ordered AlAs<sub>0.4</sub>Sb<sub>0.6</sub> (R3m, rhombohedral), on the lattice of Ga5As2Sb3 by MACE-MPA-0 (machine-learned potential) => lowest ω<sub>opt</sub>(Γ) (< 0 if imaginary) 38.65 cm-1
VPdNi (P-6m2, hexagonal) by HSE06 => lowest ω<sub>opt</sub>(Γ) (< 0 if imaginary) -41.51 cm-1
wurtz-stannite Ag<sub>2</sub>CdSiS<sub>4</sub> by r2SCAN => lowest ω<sub>opt</sub>(Γ) (< 0 if imaginary) 31.54 cm-1, ε<sub>∞</sub> (isotropic average) 5.768, zero-frequency electronic refractive index (directional average) 2.402
Hf2TaC3 (P-3m1) by r2SCAN => lowest ω<sub>opt</sub>(Γ) (< 0 if imaginary) 99.57 cm-1
BaTl<sub>2</sub>S<sub>2</sub>Se<sub>2</sub> (Cccm, orthorhombic) by r2SCAN => lowest ω<sub>opt</sub>(Γ) (< 0 if imaginary) 28.85 cm-1, ε<sub>∞</sub> (isotropic average) 6.631, zero-frequency electronic refractive index (directional average) 2.575
Rb<sub>2</sub>KAlF<sub>6</sub> (P-3m1, trigonal) by HSE06 => lowest ω<sub>opt</sub>(Γ) (< 0 if imaginary) -36.89 cm-1
Ir<sub>5</sub>Al<sub>4</sub>Ge (P4/mmm, tetragonal), +2% uniaxial strain along [110] by PBEsol => lowest ω<sub>opt</sub>(Γ) (< 0 if imaginary) 28.82 cm-1
CdSnAsSb (R3m, rhombohedral) by r2SCAN => lowest ω<sub>opt</sub>(Γ) (< 0 if imaginary) 38.06 cm-1
TiSi<sub>3</sub>C<sub>4</sub> (Amm2, orthorhombic) by r2SCAN => lowest ω<sub>opt</sub>(Γ) (< 0 if imaginary) 199.1 cm-1, direction-averaged lattice contribution to the thermal conductivity at 300 K 135.3 W/mK, isotopically pure lattice thermal conductivity κ<sub>pure</sub> at 300 K, averaged over x, y and z 150.5 W/mK
B<sub>2</sub>NAs (P-4m2, tetragonal), -0.8% uniaxial strain along [001] by PBEsol => lowest ω<sub>opt</sub>(Γ) (< 0 if imaginary) 303.7 cm-1
In<sub>2</sub>CoNiSb<sub>2</sub> (R3m, rhombohedral), -1% biaxial strain in the (10-10) plane by PBEsol => lowest ω<sub>opt</sub>(Γ) (< 0 if imaginary) 75.35 cm-1
HfPtSi (Imm2, orthorhombic) by PBEsol => lowest ω<sub>opt</sub>(Γ) (< 0 if imaginary) 90.66 cm-1
MgHgGe2As4 (I-4), -2.4% uniaxial strain along [001] by r2SCAN => lowest ω<sub>opt</sub>(Γ) (< 0 if imaginary) 41.05 cm-1
BAl<sub>3</sub>P<sub>3</sub>As (Pmm2, orthorhombic) by r2SCAN => lowest ω<sub>opt</sub>(Γ) (< 0 if imaginary) 94.65 cm-1, direction-averaged lattice contribution to the thermal conductivity at 300 K 27.18 W/mK, isotopically pure lattice thermal conductivity κ<sub>pure</sub> at 300 K, averaged over x, y and z 27.27 W/mK
BaLa<sub>2</sub>Ir (R3m, rhombohedral) by HSE06 => lowest ω<sub>opt</sub>(Γ) (< 0 if imaginary) 26.10 cm-1
B1 cadmium(II) oxide, -0.75% biaxial strain in the (110) plane by rev-vdW-DF2 => lowest ω<sub>opt</sub>(Γ) (< 0 if imaginary) 254.4 cm-1
AgCuSb (F-43m, cubic) by HSE06 => lowest ω<sub>opt</sub>(Γ) (< 0 if imaginary) 105.7 cm-1
YTiRh<sub>2</sub> (P4/mmm, tetragonal) by HSE06 => lowest ω<sub>opt</sub>(Γ) (< 0 if imaginary) 97.56 cm-1
calcia, +1.5% uniaxial strain along [110] by r2SCAN => lowest ω<sub>opt</sub>(Γ) (< 0 if imaginary) 276.7 cm-1
ZrCu<sub>2</sub>Ga (Fm-3m, cubic) by PBEsol => lowest ω<sub>opt</sub>(Γ) (< 0 if imaginary) 140.0 cm-1, electron-phonon coupling constant λ 0.481, electronic MFP λ<sub>e</sub> (T = 300 K) 5.654 nm
Ti<sub>3</sub>SSe<sub>3</sub>Te<sub>2</sub> (P3m1, trigonal) by rVV10 => lowest ω<sub>opt</sub>(Γ) (< 0 if imaginary) 21.29 cm-1
Zn<sub>2</sub>HgPI<sub>3</sub> (Pm, monoclinic) by PET-OMAD-S (machine-learned potential) => lowest ω<sub>opt</sub>(Γ) (< 0 if imaginary) 27.76 cm-1
KNaSn2Bi2 (P4mm) by r2SCAN => lowest ω<sub>opt</sub>(Γ) (< 0 if imaginary) 38.87 cm-1
YRh<sub>2</sub>B<sub>2</sub> (Fddd, orthorhombic) by PBEsol => lowest ω<sub>opt</sub>(Γ) (< 0 if imaginary) 93.25 cm-1
PbMgSeTe (R3m) by LDA => lowest ω<sub>opt</sub>(Γ) (< 0 if imaginary) 66.33 cm-1
BaSrCa2Sb2O (I4mm), -1.2% biaxial strain in the (001) plane by r2SCAN => lowest ω<sub>opt</sub>(Γ) (< 0 if imaginary) 65.62 cm-1
Pb<sub>3</sub>GeS<sub>4</sub> (Amm2, orthorhombic), on the lattice of Pb3SnS4 by r2SCAN => lowest ω<sub>opt</sub>(Γ) (< 0 if imaginary) -128.2 cm-1, ε<sub>∞</sub> (isotropic average) 11.80, zero-frequency electronic refractive index (directional average) 3.435
ZnHg<sub>4</sub>STe<sub>4</sub> (Imm2, orthorhombic) by PET-MAD-S 1.6 (machine-learned potential) => lowest ω<sub>opt</sub>(Γ) (< 0 if imaginary) 13.80 cm-1
CsRbZn2P2 (P-3m1) by PBEsol => lowest ω<sub>opt</sub>(Γ) (< 0 if imaginary) 47.27 cm-1
CaNiAg<sub>4</sub> (P-6m2, hexagonal) by PBEsol => lowest ω<sub>opt</sub>(Γ) (< 0 if imaginary) 39.55 cm-1
MnPt<sub>4</sub> (I4/m, tetragonal) by r2SCAN (remark: not the ground state) => lowest ω<sub>opt</sub>(Γ) (< 0 if imaginary) 98.96 cm-1
Lu<sub>2</sub>TiO<sub>5</sub> (Cmcm, orthorhombic) by PBEsol => lowest ω<sub>opt</sub>(Γ) (< 0 if imaginary) -95.64 cm-1